DFT results

Task: estimate the DFT-r2SCAN result for CdClF (P2₁3, no. 198).
Answer: crystal density 5.17 g/cm^3, decomposition energy (negative if stable) 24 meV per atom and energy of cohesion 2.99 eV per atom

Task: estimate the r2SCAN+rVV10 result for K₂BeCl₄ (Fd-3m, no. 227).
Answer: crystal density 2.09 g/cm^3 and energy of cohesion 3.56 eV per atom

Q: What does r2SCAN+rVV10 give for VCl₃ (vanadium(III) chloride) (R-3, no. 148)?
A: The crystal density is 2.92 g/cm^3, the decomposition energy (negative if stable) is -52 meV per atom and the energy of cohesion is 3.91 eV per atom.
As measured, it has a density of 2.87 g/cm³ (X-ray density) and a cohesive energy of 3.76 eV per atom (heats of formation).

Task: estimate the DFT-r2SCAN result for Sr₇Co₂O₁₀ (Imm2, no. 44).
Answer: crystal density 5.29 g/cm^3, decomposition energy (negative if stable) 33 meV per atom, energy of cohesion 5.20 eV per atom and DOS at the Fermi level 0.17 per eV per atom

Q: What does optB86b-vdW give for LiZrPtIn (F-43m)?
A: The crystal density is 9.87 g/cm^3.

Q: What does r2SCAN+rVV10 give for Al₃RhO₆ (P-1, no. 2)?
A: The crystal density is 5.16 g/cm^3 and the energy of cohesion is 6.13 eV per atom.

Task: estimate the DFT-PBE result for ThCoSi (Immm).
Answer: crystal density 9.16 g/cm^3, decomposition energy (negative if stable) 77 meV per atom, energy of cohesion 5.92 eV per atom and DOS at the Fermi level 0.94 per eV per atom

Task: estimate the r2SCAN+rVV10 result for ZrTaSe₄ (P2/m, no. 10).
Answer: crystal density 6.88 g/cm^3, decomposition energy (negative if stable) 38 meV per atom, energy of cohesion 5.40 eV per atom and DOS at the Fermi level 0.35 per eV per atom